Computed values

| Crystal | Space group | Functional | Result |
|---|---|---|---|
| Nb3C2P | P6_3/mmc | r2SCAN | R(450 nm) 59 %; R(550 nm) 61 %; R(633 nm) 61 %; R(650 nm) 61 % |
| HgCd4F10 | R-3m | r2SCAN | shortest Cd–F bond length 2.32 Å; shortest Hg–F bond length 2.37 Å |
| LaNpO5 | C2/c | r2SCAN + SOC | valence-band spin-splitting energy 0.00 meV; linear spin-splitting coefficient for holes 0.00 eV Å; conduction-band spin splitting 0.00 meV; k-linear conduction-band spin-splitting coefficient 0.00 eV Å |
| NiGa2CrO6 | C2/c | r2SCAN+U | slope of ln(magnetic moment) vs. ln(volume) 0.30; bulk modulus (K) 179 GPa |